We ran r²SCAN+rVV10 on the band of the umbrella of CH3 bonded to C (mixed with the C-C stretch of CH2 bonded to C and Ru; 4 modes per cell) at the reacting site after the step O-H* + Ru(EtCp)(dmpd) → O-Ru(dmpd)* + EtCpH (dmpd = 2,4-dimethylpentadienyl) on (101) surface of α-cristobalite SiO2 with 4.9 Q³ silanols/nm² (simulation cell of 1.6 nm²) (remark: not checked against measurements; the product may have lower forms) and found that its I_IR per cell (E ⊥ surface) is 1.1 km/mol.